According to r2SCAN on r2SCAN+rVV10 geometries, the reaction Si-C + HBr → Si-Br + H-C of one molecule with one Si-C bond in a-SiOCN containing 11 at.% H (Si₄₀O₄₀N₁₈C₁₀H₁₄ cell) (one low-TS site: 2.03 Å Si–C bond, target Si with 1 O, 1 N and 2 C nearest neighbours, departing C with 4 Si nearest neighbours at angles of 99°, 115° and 116° to the bond) (remark: not checked against measurements; the glass is a bond-switching model) has an E(pre-reaction complex) − E(empty glass) − E(free molecule) of -0.23 eV.
According to r2SCAN+rVV10, the reaction Si-C + CH3OH → Si-OCH3 + H-C of one molecule with one Si-C bond in H-free amorphous silicon oxycarbide with 9 at.% C (Si₄₂C₁₀O₆₄ model) (one typical bond, r(Si–C) = 1.95 Å, CN(attacked Si) = 2 O + 2 C, CN(leaving C) = 4 Si, θ at C = 96°, 103°, 127° relative to the bond) (remark: not checked against measurements; the glass is a bond-switching model) has an E(pre-reaction complex) − E(empty glass) − E(free molecule) of -0.66 eV.